- ZnHfN$_{2}$ (space group No. 166): HSE03 theoretical band gap E$_{g}$ 2.03 eV
- SrMgHfPt$_{2}$(100) slab (space group No. 119), film 6.5 angstroms in thickness: HSE06 theoretical band gap E$_{g}$ 0.00 eV
- Ta6Mo5Co (space group Immm): optB88-vdW theoretical band gap E$_{g}$ 0.00 eV
- CaLa2RhS4O2 (space group P-1): TM theoretical band gap E$_{g}$ 0.00 eV
- AuSnSb (space group P213), (001) surface, 10.0 Å film: TM theoretical band gap E$_{g}$ 0.00 eV
- MoCr, film, in (110) orientation,, thickness of about 10 Å, with substitution of the outermost Cr by Ti: WC theoretical band gap E$_{g}$ 0.00 eV
- BaIrAlO$_{6}$(11-20) slab (space group No. 149), film 5.1 angstroms in thickness: r2SCAN+D3(BJ) theoretical band gap E$_{g}$ 1.14 eV
- InAuNiSn (space group C2/m), (010) surface, 8.3 Å film: r2SCAN+rVV10 theoretical band gap E$_{g}$ 0.00 eV
- In8Al (space group I4/mmm), (100) surface, 20.3 Å film: PBEsol theoretical band gap E$_{g}$ 0.00 eV
- Pd$_{2}$Al, film, in (001) orientation,, thickness of about 15 Å, with substitution of the outermost Pd by Au: HSE06 theoretical band gap E$_{g}$ 0.00 eV
- TaAl$_{6}$ (space group No. 139): HSE06 theoretical band gap E$_{g}$ 0.00 eV
- GdOCl (space group P4/nmm), (100) surface, 5.8 Å film: HSE06 theoretical band gap E$_{g}$ 4.85 eV
- PtPdSi$_{2}$ (space group No. 11): LDA theoretical band gap E$_{g}$ 0.00 eV
- ScAsTe(010) slab (space group No. 62), film 9.7 angstroms in thickness: HISS theoretical band gap E$_{g}$ 0.00 eV
- Sc$_{2}$ZrNiCu$_{2}$Al$_{2}$Ga (space group No. 38): HSE06 theoretical band gap E$_{g}$ 0.00 eV
- Cu2SiS3, (010) film, about 11 Å thick (on the ordered crystal's own axes), with O for the outermost S: r2SCAN theoretical band gap E$_{g}$ 0.68 eV